Computed values

Within r²SCAN, LiFePO4 (space group Cmcm) is found to have a lattice parameter a of 5.601 Å, a lattice parameter b of 8.215 Å and a unit-cell edge length c of 6.127 Å.
A vanadium substitutional on niobium in InNb$_{2}$ (space group No. 139) (1/18 substitution) was studied in r²SCAN, where its lattice parameter a equals 3.484 Å, its unit-cell edge length c equals 9.477 Å, its average distance from the dopant site to its 14 nearest neighbors equals 3.093 Å and its lattice volume change on a per-atom basis equals -0.829 %.
Within GGA-PBEsol, Fe5Al2Si (space group Fmmm) is found to have a lattice parameter a of 5.554 Å, a lattice parameter b of 5.556 Å and a unit-cell edge length c of 11.22 Å.
Within r2SCAN+D3(BJ), MoNbSe$_{3}$Te (space group No. 31) is found to have a lattice parameter a of 3.437 Å, a lattice parameter b of 5.952 Å, a unit-cell edge length c of 13.19 Å, a theoretical density of 6.810 g/cm^3, a mean NN distance of 2.586 Å and a mean interlayer distance of 6.597 Å.